Calculated properties

When interstitial Ir (Irᵢ) in baddeleyite-type hafnium oxide (charge 0, spin 1/2, about C1 symmetry, nucleus: Hf with 7 O at 2.09 to 2.27 Å and 1 Ir at 2.55 Å, 2.55 Å from the atom with the most spin) is calculated with DD-PBE0 on HSE06 geometries (remark: hardly checked against measurements for such a metal; this charge is never the stable one; the isotropic part lacks core polarization), the isotropic hyperfine coupling constant of ¹⁷⁷Hf is 26.2 MHz and the axial part (A∥ − A_iso)/2 of the ¹⁷⁷Hf hyperfine tensor is 5.04 MHz.